First-principles data

Task: estimate the r2SCAN meta-GGA result for the (001) surface of scheelite-type CsTcO4 [I41/a] (3.5 Å film).
Answer: electron affinity 3.50 eV